At the optB86b-vdW level, CaCd2Sb2 [P-3m1] (remark: doubtful: it includes the strain energy of another functional's geometry) shows a formation energy of -0.45 eV per atom.
According to rev-vdW-DF2, monoclinic Mo₂Pt₂SSe₄Te₃ [Pm, #6] has a formation energy of -0.24 eV per atom.
According to RPBE+D3, monoclinic Al₃GaPAs₃ [Pm, #6] (remark: doubtful: it includes the strain energy of another functional's geometry) has a formation energy of -0.49 eV per atom.
At the DFT-r2SCAN level, β-antimony dioxide [C2/c, #15] shows a formation energy of -1.57 eV per atom. Experiment gives Sb2O4 (cervantite, Pna21) a formation enthalpy of -907.5 kJ/mol (298.15 K).
According to rSCAN, a nanosheet of MoW₃Te₈ (remark: doubtful: it includes the strain energy of another functional's geometry) has a formation energy of -0.17 eV per atom.
At the DFT-PBE level, monoclinic InGaAl₂P₄ [Cm, #8] shows a formation energy of -0.47 eV per atom.
At the PET-OMat-S (machine-learned potential) level, monoclinic Sn₂Si₄C₃Ge₃ [Cm, #8] shows a formation energy of 0.45 eV per atom.
According to PBE+D3(BJ), monoclinic MoReS₂Se₂ [Cm, #8] has a formation energy of -0.55 eV per atom.
According to DFT-PBEsol, a nanosheet of W₃SeS₅ has a formation energy of -0.85 eV per atom.
At the DFT-PBEsol level, monoclinic CuGaSeTe [Cc, #9] shows a formation energy of -0.35 eV per atom.
According to DFT-PBEsol, trigonal In₂BiTe₃ [P3̄m1, #164] has a formation energy of -0.24 eV per atom.
According to PBE+D4, chalcopyrite copper indium selenide (remark: doubtful: it includes the strain energy of another functional's geometry) has a formation energy of -0.40 eV per atom. Experimentally, CuInSe2 (I-42d) has a formation enthalpy of -200 kJ/mol, or -0.52 eV/atom.